{"compound": "Sn3BaO4", "space_group": "P-62c", "method": "DFT (r2SCAN)", "max. phonon frequency [1/cm]": 636, "maximum longitudinal phonon frequency at the Gamma point [1/cm]": 633, "⟨ωph⟩ [1/cm]": 251, "Debye temperature from the mean phonon frequency [K]": 481, "width of the widest forbidden frequency range between phonon bands [1/cm]": 45, "vibrational energy at 0 K [meV/atom]": 46.7}
{"compound": "Ag2AlBS4", "space_group": "I-4", "method": "DFT (r2SCAN)", "max. phonon frequency [1/cm]": 635, "maximum longitudinal phonon frequency at the Gamma point [1/cm]": 635, "⟨ωph⟩ [1/cm]": 269, "Debye temperature from the mean phonon frequency [K]": 515, "width of the widest forbidden frequency range between phonon bands [1/cm]": 105, "vibrational energy at 0 K [meV/atom]": 50.0}